Compound; Space group; System; Method; Result
MgMnZn6(010); Amm2; t_film = 12.4 Å; PBEsol; "electronic density of states near the Fermi level (within about 0.2 eV) 0.464 states/eV per atom; spin polarization around the Fermi energy -22.12 %; maximum local spin moment 2.908 Bohr magnetons"
TiRuRhZn; -; (110)-oriented film, ≈8-Å-thick layer; optB86b-vdW; electronic density of states near the Fermi level (within about 0.2 eV) 0.637 states/eV per atom
WRh; Pmma; -; r2SCAN+rVV10; "electronic density of states near the Fermi level (within about 0.2 eV) 0.701 states/eV per atom; Fermi velocity averaged over the Fermi surface 5.438 10⁵ m/s"
ZrIrAs(100); Imm2; t_film = 4.1 Å; PBEsol; electronic density of states near the Fermi level (within about 0.2 eV) 0.830 states/eV per atom
BaAu2InSn; P4/nmm; (110) surface, 4.9 Å film; WC; electronic density of states near the Fermi level (within about 0.2 eV) 0.628 states/eV per atom
HfZr2N(11-20); R-3m; t_film = 6.4 Å; LDA; electronic density of states near the Fermi level (within about 0.2 eV) 1.205 states/eV per atom
cobalt monotelluride; P4/nmm; 2D form, 3-layer; HSE06; electronic density of states near the Fermi level (within about 0.2 eV) 0.730 states/eV per atom
Hf2AlB6; -; (10-10)-oriented film, thickness ≈ 9 Å, indexed as {11-20} in the underlying hexagonal cell, Nb substituted for the outermost Hf; HSEsol+SOC; electronic density of states near the Fermi level (within about 0.2 eV) 0.251 states/eV per atom
Ti3Ga; Pmmn; (100) surface, 9.2 Å film; r2SCAN+rVV10+SOC; electronic density of states near the Fermi level (within about 0.2 eV) 1.071 states/eV per atom
Sc3SeS2(100); Immm; t_film = 5.5 Å; r2SCAN; electronic density of states near the Fermi level (within about 0.2 eV) 0.586 states/eV per atom
MgAg4Al2(0001); R-3m; t_film = 20.8 Å; r2SCAN; electronic density of states near the Fermi level (within about 0.2 eV) 0.260 states/eV per atom
V3CoNi2; P4/mmm; (101) surface, 9.8 Å film; HSE06; electronic density of states near the Fermi level (within about 0.2 eV) 0.721 states/eV per atom